DFT results

With HISS, we obtain for a Si dangling bond (backed by three N) near the interface of Si3N4 on the polar faces of GaN (1.0 Å into the amorphous Si3N4 from interface 2, the N face, (000-1), of GaN against Si3N4, total charge 0, reaction: Si• + HF → Si-F + H) (remark: one path at one site in one model; not checked against measurements) a reaction energy from separated reactants to separated products of -0.83 eV.
Calculations on an interfacial Si dangling bond (O₂Si back-bonds) at the Si(110)/SiO2 interface (1.4 Å into the amorphous SiO2 from interface 1, total charge 0, reaction: Si• + H2 → Si-H + H) with DFT (r2SCAN) (remark: one path at one site in one model; the same calculation in HSE06 missed its lab check) yield a reaction energy from separated reactants to separated products of 0.84 eV.